Q: What does PBEsol on rescaled r2SCAN geometries give for Ar at a vacancy trap on the Ir sublattice of tetragonal IrO<sub>2</sub> (iridium dioxide) (No. 136) (remark: not checked against measurements)?
A: The log10 of the vacancy concentration per host atom required to trap 50% of the Ar at 100 °C is -57.7, the log10 of the vacancy concentration per host atom required to trap 50% of the Ar at 400 °C is -32.3 and the log10 of the vacancy concentration per host atom required to trap 50% of the Ar at 800 °C is -20.6.

Task: estimate the DD-PBE0 on HSE06 geometries result for C on O's site next to Si on Hf's site in HfO2 (Pca21) (charge -1, spin 1/2, on the O site with 4 Hf at a mean 2.18 Å, about C1 symmetry, nucleus: Hf with 6 O at 2.04 to 2.35 Å and 1 C at 2.33 Å, 2.33 Å from the atom with the most spin) (remark: this charge is never the stable one; the electron may be partly the host's own).
Answer: N↑ − N↓ in the atom's Voronoi cell 0.042 electrons

Task: estimate the rev-vdW-DF2 result for the decomposition of surface-bound CH<sub>3</sub>CH<sub>2</sub>CH<sub>2</sub>CH<sub>3</sub> to surface-bound CH<sub>3</sub>CH<sub>2</sub>CH<sub>2</sub>CH<sub>2</sub> and hydrogen adatom on Ir(100) (remark: this method missed its lab check).
Answer: forward barrier E<sub>a</sub>,fwd, referenced to the adsorbed reactant 0.41 eV and E<sub>a</sub>,app (from the gas-phase reactant) -0.16 eV

Q: What does TASK give for Al on Si's site near the interface of nitrided SiO2 on 4H-SiC(11-20) (2.1 Å into the 4H-SiC from interface 1) (remark: one site in one model; shallow levels aren't counted)?
A: The most stable charge state from the VBM to the CBM of 4H-SiC is -1 e.

Q: What does r2SCAN+rVV10 give for the reaction O-SiMe3* + Zr(NMe2)4 → O-Zr(NMe2)3* + SiMe3(NMe2) (inhibitor's displacement; following O-H* + SiMe3(NMe2) → O-SiMe3* + HNMe2; the grafted Si is bonded to one O of the surface) on α-cristobalite SiO2(101) with 4.9 single silanols per nm² (1.63 nm² cell) (remark: not checked against measurements; a barrierless path may exist; other bonds change too; the saddle may be that of another motion)?
A: The energy barrier of the reverse surface reaction, from adsorbed products is 2.15 eV.

Q: What does r²SCAN give for InGaZnO<sub>4</sub> (R3m) with [Si_Zn] = 4.9×10²⁰ cm⁻³ (4% of all Zn sites) (crystal with Ga and Zn in separate layers, periodic array of neutral dopants, at the undoped r2SCAN lattice, site symmetry m, no spin-orbit coupling) (remark: the same calculation in HSE06 missed its lab check)?
A: The theoretical shift in band-gap energy when the undoped host is given as many electrons, balanced by a uniform positive background charge is -0.002 eV, the upward shift of the absorption onset energy (pristine host, same electron density, uniform neutralising background) is 1.145 eV, the m*<sub>opt</sub> (undoped host + jellium, same electron concentration) is 0.413 m0 and the bare plasma frequency ω<sub>p</sub> of the dopant-free host with equally many electrons in jellium is 1.81 eV.

Q: What does rev-vdW-DF2 give for SiH<sub>2</sub>I<sub>2</sub> adsorbed on Si-terminated PtSi(011) (axes b < a < c) carrying 17.7 preadsorbed Pt per nm² (1.58 nm² cell) (remark: this method missed its lab check on clean surfaces; an adsorbed state may be short-lived; it may split as it lands)?
A: The adsorption energy E<sub>ads</sub> (negative = bound) is -1.35 eV and the adsorption energy difference from the bare surface (positive if weaker) is -0.77 eV.

Q: What does rev-vdW-DF2 with HSE06 band edges give for a Nb-on-Ge substitution in cristobalite-like germanium diselenide (No. 122) (with the pure elements as reservoirs) (remark: not checked against measurements)?
A: The defect formation energy E^f for a mid-gap Fermi level is -0.34 eV and the preferred defect charge q with the electron chemical potential at mid-gap is 0.00 e.